DFT results

SevenNet-0 (machine-learned potential) predicts that Mn2Ni12InGa (I4/mmm) has a B$_{0}$ of 138 GPa.

DFT-LDA predicts that the (001) surface of Mn3Co2 (C2/c) (5.8 Å film) (remark: doubtful) has a density of states within about 0.2 eV of the Fermi energy of 1.518 states/eV per atom, a spin polarization around the Fermi energy of -8.07 % and a largest single-site spin moment (m$_{max}$) of 3.212 μ_B.

SevenNet-0 (machine-learned potential) gives ordered Cd$_{0.8}$Zn$_{0.2}$S (I$\bar{4}$) a B$_{0}$ of 56 GPa.

r²SCAN+rVV10 predicts that a two-dimensional crystal of barium pyroselenite (BaSe$_{2}$O$_{5}$) (C2/c) (1 layer thick) (remark: doubtful: it includes the strain energy of another functional's geometry) has a formation energy from the elements of -1.56 eV per atom.

DFT (r2SCAN) gives CuInSnS$_{4}$ thiospinel (Imma) an a of 7.431 Å, a b lattice parameter of 7.468 Å and a c-axis length of 10.51 Å.

v2-sregTM predicts that the point defect $\mathrm{Ge_{Sb}}$ in ZrSbSe (C2/m) (1 in every 10 substituted) has a density of states within about 0.4 eV of the Fermi energy of 0.237 states/eV per atom.

DFT (PBEsol) gives NaBeP (P-6m2) an average electron effective mass of 0.39 m_0.

hybrid DFT (HSE06) predicts that NbPt3 (I4/mmm) has a B$_{0}$ of 283 GPa.

EAM (force field) predicts that ordered Ta$_{2}$W$_{2.5}$Mo$_{0.5}$ (P4/mmm) has a cell volume per atom of 16.6 A^3/atom.

PET-MAD-S 1.6+D3(BJ) (machine-learned potential) predicts that CuAg$_{3}$Cd$_{2}$Ge$_{2}$Te$_{8}$ (C2) has a shear modulus (VRH average) of 14.14 GPa, an E$_{Hill}$ of 38.49 GPa, a maximum zone-centre phonon frequency ω$_{max}$ of the modelled cell of 223.6 cm^-1, an energy relative to the composition-weighted average of Cu$_{2}$CdGeTe$_{4}$ and Ag$_{2}$CdGeTe$_{4}$ in their I$\bar{4}$2m forms of 3.017 meV/atom, an isotropic Poisson ratio (VRH) of 0.361 and a polycrystalline longitudinal sound velocity of 3.295 km/s.

v2-sregTM gives a two-dimensional crystal of BiSb$_{2}$GaTe$_{6}$ (P1) (1 layer thick) a calculated E$_{g}$ of 0.75 eV.

DFT (r2SCAN) gives the point defect $\mathrm{Al_{Ga}}$ (site 1 of 3) in Ca$_{4}$MgGa$_{3}$ (P4/mmm) (1 in every 12 substituted) an a of 5.227 Å, a c-axis length of 7.489 Å, an avg. dopant–NN distance (8 neighbors) of 3.204 Å and an atomic volume change ΔΩ/Ω$_{0}$ of 0.350 %.

rVV10 predicts that Cu$_{2}$Bi$_{2}$O$_{2}$SSe (P4mm) has a shear modulus (VRH average) of 29.34 GPa, an E$_{Hill}$ of 78.07 GPa, a c$_{11}$ of 136.8 GPa, a c$_{12}$ of 56.75 GPa and a c$_{13}$ of 55.94 GPa.

DFT (r2SCAN) gives LaPt$_{4}$Si (Cmmm) a density of states within about 0.4 eV of the Fermi energy of 0.385 states/eV per atom.

PBEsol+DMFT predicts that Ag substituting for Ni (site 4 of 5) in CoPd2Ni5 (R3m) (20% Ag) has a largest lasting magnetic moment of any d shell in the paramagnetic regime of 1.740 μ_B and a largest unscreened (instantaneous) d-shell local moment of 1.945 μ_B.

PET-MAD-S 1.6 (machine-learned potential) predicts that the (110) facet of TlCu$_{3}$S$_{2}$ (C2/m) (film thickness 10.9 Å) has a surface energy σ of 0.37 J/m2.